Simulation summary

We ran DFT (PBEsol) on TiZn2Si (P4/mmm) and found that its density of states within about 0.2 eV of the Fermi level is 0.298 states/eV per atom, its mean Fermi velocity is 6.230 10⁵ m/s, its shear modulus (Hill average) is 81.64 GPa, its Young's modulus (Hill average) is 202.6 GPa, its elastic constant C11 is 238.3 GPa and its elastic constant C12 is 83.80 GPa.